DFT results

Task: estimate the r2SCAN result for PdMgSr (Pnma).
Answer: calculated energy band gap 0.00 eV

Task: estimate the r2SCAN result for AmB2F8 (C2/m).
Answer: calculated energy band gap 1.65 eV

Q: What does r2SCAN give for SnNi6As (P4/mmm)?
A: The calculated energy band gap is 0.00 eV.

Task: estimate the HSE06 result for MoCoSeO6 (P2_12_12).
Answer: calculated energy band gap 3.79 eV

Q: What does HSE06 give for MgRa2P2 (Cmc2_1)?
A: The calculated energy band gap is 1.43 eV.

Task: estimate the r2SCAN result for Np3CdTl2O12 (C2/m).
Answer: calculated energy band gap 0.66 eV

Task: estimate the r2SCAN+rVV10 result for In5CsTe8 (C2/m).
Answer: calculated energy band gap 0.52 eV

Task: estimate the HSE06 result for Np3MnNa4N8 (P-1).
Answer: calculated energy band gap 1.53 eV

Q: What does HSE06 give for ZnAg2F8 (P4/mcc)?
A: The calculated energy band gap is 3.05 eV.

Q: What does HSE06 give for Na3FeSe3 (P21/c)?
A: The calculated energy band gap is 2.36 eV.

Task: estimate the r2SCAN result for AuNiSc2C (P4/mmm).
Answer: calculated energy band gap 0.00 eV

Q: What does r2SCAN give for Pt3Mg2Sr (P6/mmm)?
A: The calculated energy band gap is 0.00 eV.

Task: estimate the HSE06 result for Sn3PdY4 (Pmm2).
Answer: calculated energy band gap 0.00 eV

Q: What does HSE06 give for PaMnBiO6 (P312)?
A: The calculated energy band gap is 1.70 eV.

Task: estimate the HSE06 result for Tl3KCs2F6 (C2/m).
Answer: calculated energy band gap 4.59 eV

Task: estimate the r2SCAN+U result for MnCoCuO4 (P4_122).
Answer: calculated energy band gap 0.19 eV

Task: estimate the HSE06 result for La3PS2 (P-3m1).
Answer: calculated energy band gap 0.00 eV

Task: estimate the HSE06 result for C32H28N2O6S2 (P-1).
Answer: calculated energy band gap 3.10 eV

Task: estimate the r2SCAN result for Sc2Rh3Pt3 (Pmmm).
Answer: calculated energy band gap 0.00 eV

Task: estimate the r2SCAN result for RhCa2Ba (Cmcm).
Answer: calculated energy band gap 0.00 eV

Q: What does HSE06 give for CaSn3Te4 (Cmmm)?
A: The calculated energy band gap is 0.38 eV.

Task: estimate the HSE06 result for KLuP2O7 (P21/c).
Answer: calculated energy band gap 6.93 eV

Task: estimate the HSE06 result for SnRb (I4_1/acd).
Answer: calculated energy band gap 1.24 eV

Q: What does r2SCAN+rVV10 give for Cs2TiSe4 (C2/m)?
A: The calculated energy band gap is 1.82 eV.